Within r2SCAN, GaPt₅P [P4/mmm, #123] is found to have a formation energy of -0.50 eV per atom.
Within r2SCAN, Co₉Fe₈Th₂ [R3̄m, #166] is found to have a highest magnetic moment on any atom of 2.93 μ_B, a magnetisation μ0M of 1.60 T, an absolute value of the spin polarization at EF of 64 % and an energy advantage of parallel spin alignment over the best alternative arrangement of 121 meV per magnetic atom.
RbCsO [Pnma, #62] was studied in r2SCAN, where its K0 equals 11 GPa, its rigidity modulus equals 5 GPa and its Young's modulus (Y) equals 13 GPa.
CdBaSiS₄ [I4̄, #82] was studied in r2SCAN, where its net magnetization equals 0.00 μB per atom.
Mn₂Cs₃As₂F₁₃ [C2/m, #12] was studied in r²SCAN+U, where its theoretical density equals 4.49 g/cm^3 and its energy above the lowest-energy combination of other phases equals 28 meV atom⁻¹.
Within r2SCAN, BaCaS₂O₈ [P3̄m1, #164] is found to have a theoretical density of 3.22 g/cm^3, an energy above the lowest-energy combination of other phases of 37 meV atom⁻¹ and an atomisation energy per atom of 5.09 eV per atom.
Within r2SCAN, MnBaO₂ [P3₁21, #152] is found to have a highest magnetic moment on any atom of 3.54 μ_B, a magnetisation μ0M of 0.00 T and an energy advantage of parallel spin alignment over the best alternative arrangement of -164 meV per magnetic atom.
Within r2SCAN, tetragonal chromium monoboride is found to have a theoretical density of 6.33 g/cm^3, an atomisation energy per atom of 5.26 eV per atom and a density of states at the Fermi level of 0.474 per eV per atom. As measured, it has a density of 6.2 g/cm³ (tetragonal).
AgTmF₄ [P4/nbm, #125] was studied in r2SCAN, where its theoretical density equals 7.06 g/cm^3 and its energy above the lowest-energy combination of other phases equals 14 meV atom⁻¹.
Within r²SCAN+rVV10, AuCuK₂Cl₆ [P2₁/c, #14] is found to have a theoretical band gap of 0.27 eV.
Within HSE06, Ba₃Cs₂I₈ [C2, #5] is found to have a theoretical band gap of 4.58 eV.
Within r²SCAN+U+rVV10, Fe₂NaO₄ [P1̄, #2] is found to have a highest magnetic moment on any atom of 3.93 μ_B, a magnetisation μ0M of 0.00 T and an energy advantage of parallel spin alignment over the best alternative arrangement of -63 meV per magnetic atom.
Within r2SCAN, Ce₂Sb [I4/mmm, #139] is found to have a net magnetization of 1.07 μB per atom.
Within HSE06, CuCeCsS₃ [Cmcm, #63] is found to have a theoretical band gap of 1.81 eV.
Within HSE06, VCu₂KSe₄ [Pma2, #28] is found to have a theoretical band gap of 1.48 eV.
Tc₂MnSrO₆ [R3, #146] (transition: Curie) was studied in r²SCAN+U fit to orders, Monte Carlo, where its TC from Jij fitted to energies of spin configurations equals 640 K.